{"compound": "COS on the bare (010) surface of orthorhombic NiSi (Pnma, b the shortest lattice parameter)", "system": "0.89 intact molecules per nm²", "method": "rev-vdW-DF2", "remark": "the thin slab distorts; the surface is metastable, as it has a lower form", "shortest bond from adsorbate C to surface Si [Å]": 1.91}
{"compound": "C2H2 adsorbed on Si-terminated TaSi2(10-12)", "method": "rev-vdW-DF2", "shortest bond from adsorbate C to surface Si [Å]": 1.86, "shortest bond from adsorbate C to surface Ta [Å]": 2.45, "C-H bond length within the adsorbate [Å]": 1.10, "C-C bond length within the adsorbate [Å]": 1.40}
{"compound": "C2H5 adsorbed on Si-terminated tetragonal MoSi2(112)", "method": "rev-vdW-DF2", "shortest bond from adsorbate C to surface Si [Å]": 1.91, "C-H bond length within the adsorbate [Å]": 1.10, "C-C bond length within the adsorbate [Å]": 1.53}
{"compound": "CH₂C(CH)CCH adsorbate on Ru/Si-terminated RuSi(110) in the CsCl structure", "method": "rev-vdW-DF2", "shortest bond from adsorbate C to surface Si [Å]": 1.86, "shortest bond from adsorbate C to surface Ru [Å]": 2.11, "longest C-H bond length within the adsorbate [Å]": 1.10, "longest C-C bond length within the adsorbate [Å]": 1.47}
{"compound": "CH₃CH₂CHC adspecies on the Si termination of C54 TiSi₂(111)", "method": "rev-vdW-DF2", "shortest bond from adsorbate C to surface Si [Å]": 1.85, "shortest bond from adsorbate C to surface Ti [Å]": 2.26, "longest C-C bond length within the adsorbate [Å]": 1.53}
{"compound": "CNH₂ on the Si-terminated PtSi(011) surface (axes b < a < c)", "method": "rev-vdW-DF2", "remark": "the surface itself rearranges", "shortest bond from adsorbate C to surface Si [Å]": 1.89, "C-N bond length within the adsorbate [Å]": 1.33, "N-H bond length within the adsorbate [Å]": 1.02}
{"compound": "Rh(acac)3 adsorbed on Rh(111) precovered with 10.2 Si per nm²", "system": "1.57 nm² cell, acac: acetylacetonate", "method": "rev-vdW-DF2", "shortest bond from adsorbate C to surface Si [Å]": 1.96, "shortest bond from adsorbate O to surface Si [Å]": 1.75, "longest C-C bond length within the adsorbate [Å]": 1.53, "longest Rh-O bond length within the adsorbate [Å]": 2.15, "longest C-O bond length within the adsorbate [Å]": 1.51}
{"compound": "CH₂C adsorbed on the Si-terminated Mo₃Si(110) surface", "method": "rev-vdW-DF2", "shortest bond from adsorbate C to surface Si [Å]": 1.86, "shortest bond from adsorbate C to surface Mo [Å]": 2.14, "C-C bond length within the adsorbate [Å]": 1.40, "longest C-H bond length within the adsorbate [Å]": 1.10}
{"compound": "cyclo[C(CHCH2)CCCHCH] adsorbed on Si-terminated NiSi2(111)", "method": "rev-vdW-DF2", "shortest bond from adsorbate C to surface Si [Å]": 1.88, "shortest bond from adsorbate C to surface Ni [Å]": 2.24, "longest C-C bond length within the adsorbate [Å]": 1.48}
{"compound": "CH₂CCC adsorbed on the Co/Si termination of CoSi(100)", "method": "rev-vdW-DF2", "shortest bond from adsorbate C to surface Si [Å]": 1.82, "shortest bond from adsorbate C to surface Co [Å]": 1.99, "longest C-C bond length within the adsorbate [Å]": 1.48, "C-H bond length within the adsorbate [Å]": 1.09}
{"compound": "CHCHCCH adsorbed on the Co/Si termination of CoSi₂(110)", "method": "rev-vdW-DF2", "shortest bond from adsorbate C to surface Si [Å]": 1.85, "shortest bond from adsorbate C to surface Co [Å]": 2.04, "longest C-H bond length within the adsorbate [Å]": 1.10, "longest C-C bond length within the adsorbate [Å]": 1.44}
{"compound": "surface ring cyclo[CH₂CH₂CH₂CHCH] on Si-terminated IrSi(011) (in the setting with b < a < c)", "method": "rev-vdW-DF2", "shortest bond from adsorbate C to surface Si [Å]": 1.94, "longest C-C bond length within the adsorbate [Å]": 1.59}